Calculated properties

Calculations on body-centered cubic La with PBEsol+D3(BJ) yield a mean density of states in a window of roughly ±0.2 eV centred on EF of 2.759 states/eV per atom and a ⟨vF⟩ of 3.232 10⁵ m/s.
Calculations on Co2 Mg1 Ta1 (Fm-3m, no. 225) (with the lattice vectors of MgTaRu₂) with r²SCAN+SOC yield a mean density of states in a window of roughly ±0.2 eV centred on EF of 0.459 states/eV per atom, a maximum spin magnetic moment on a single atom of 0.991 μB and a maximum magnitude of the site-projected orbital moment of 0.039 μB.
Calculations on NbSnPtTe6 (R3) (-2% biaxial strain in the (0001) plane) with optB88-vdW yield a mean density of states in a window of roughly ±0.2 eV centred on EF of 0.551 states/eV per atom.
Calculations on Al1 Pt3 (Pm-3m, no. 221) ((111) in-plane biaxial strain of +1%) with LAK yield a mean density of states in a window of roughly ±0.2 eV centred on EF of 0.694 states/eV per atom, a ⟨vF⟩ of 3.873 10⁵ m/s, an elastic strain energy of 3.237 meV atom⁻¹ and a mean in-plane normal stress in the tension-positive convention of 3.371 GPa.
Calculations on Cu1 Pb1 Y1 (P6₃/mmc, no. 194) with r²SCAN+rVV10 yield a mean density of states in a window of roughly ±0.2 eV centred on EF of 0.295 states/eV per atom.
With DFT (r2SCAN), we obtain for Co3Pt (I4/mmm) (-4.5% uniaxial strain along [001]) a mean density of states in a window of roughly ±0.2 eV centred on EF of 0.888 states/eV per atom, a spin polarization P close to the Fermi level of -73.18 % and a maximum spin magnetic moment on a single atom of 1.997 μB.
With DFT (LDA), we obtain for Cu4 Zn1 Zr1 (F-43m, no. 216) a mean density of states in a window of roughly ±0.2 eV centred on EF of 0.269 states/eV per atom.
Calculations on C4 Hf1 P1 Zr4 (I4/mmm, no. 139) with N12 yield a mean density of states in a window of roughly ±0.2 eV centred on EF of 0.206 states/eV per atom.